Simulation summary

Within r2SCAN, Li3RuO4 [P4122] is found to have a formation energy of -1.81 eV atom⁻¹. Mn₅O₈ [C2/m] was studied in r2SCAN+U, where its formation energy equals -1.89 eV atom⁻¹. Within r2SCAN+rVV10, Na2PtSe2 [Cmmm] is found to have a formation energy of -0.89 eV atom⁻¹. Ga₅CoLu [P4/mmm] was studied in r2SCAN, where its formation energy equals -0.43 eV atom⁻¹. Within r2SCAN, ordered PdIn₀.₇₅Al₀.₂₅ [Pm3̄m] is found to have a formation energy of -0.29 eV atom⁻¹. Within r2SCAN, Nb3Cu2Ga4 [R-3m] (no spin) is found to have a formation energy of -0.29 eV atom⁻¹. Within r2SCAN, RhCoO₄ [Fdd2] is found to have a formation energy of -1.02 eV atom⁻¹. Within r2SCAN, Cd₆SrBaRb [Imm2] is found to have a formation energy of -0.25 eV atom⁻¹. Within r2SCAN, GaLiB₂O₅ [P1] is found to have a formation energy of -2.34 eV atom⁻¹. Nd3Ru4Os2P6 [I4/mmm] was studied in r2SCAN, where its formation energy equals -0.99 eV atom⁻¹. Within HSE06, Au₂HgSe₂ [C2/c] is found to have a formation energy of -0.19 eV atom⁻¹. cubic CaGeO₃ perovskite was studied in r2SCAN+rVV10, where its formation energy equals -2.50 eV atom⁻¹. Measurements on CaGeO3 (triclinic, P-1) find a formation enthalpy of -1285.3 kJ/mol (298 K). CrF₂ [Im3̄m] was studied in r2SCAN+U, where its formation energy equals -2.55 eV atom⁻¹. Measurements on CrF2 (P21/c) find a formation enthalpy of -2.688 eV/atom (298 K). MgAlCrO4 [Imma] was studied in r2SCAN, where its formation energy equals -2.94 eV atom⁻¹. Within r2SCAN, TiU₂Be₂N₅ [C2/m] is found to have a formation energy of -1.49 eV atom⁻¹. Within r2SCAN+rVV10, Be₂TlF₅ [R3] is found to have a formation energy of -3.11 eV atom⁻¹. Within r2SCAN+rVV10, Co₂Cs₂O₅ [Cmce] is found to have a formation energy of -1.35 eV atom⁻¹. Within PBE, LiNi3C [Pm-3m] is found to have a formation energy of -0.06 eV atom⁻¹. Within r2SCAN, PbIr₃LaB [P6/mmm] is found to have a formation energy of -0.51 eV atom⁻¹. CoMnBaP₂ [P4/mmm] was studied in r2SCAN, where its formation energy equals -0.94 eV atom⁻¹. Within r2SCAN, Lu₂CeSi₂C [P4/mmm] is found to have a formation energy of -0.58 eV atom⁻¹. Within PBE, Na2SO4 [I-4] is found to have a formation energy of -1.74 eV atom⁻¹. Measurements on Na2SO4 (V, orthorhombic, Fddd) find a formation enthalpy of -331.52 kcal/mol (298.15 K). KVTe2 [P21/m] was studied in PBE, where its formation energy equals -0.59 eV atom⁻¹. PdSb₂ [Pnnm] was studied in r2SCAN, where its formation energy equals -0.34 eV atom⁻¹.